Simulation summary

compound & symmetry & functional & remark & energy of mixing ΔE_mix (reference states: Pb₄SSe₂Te and Sn₄SSe₂Te, both in space group Pmm2) [meV atom⁻¹] \\
\hline
orthorhombic Sn₃PbSSe₂Te & Pmm2, No. 25 & PBEsol & doubtful: the cell and its end members may not have kept one structure & -4.828 \\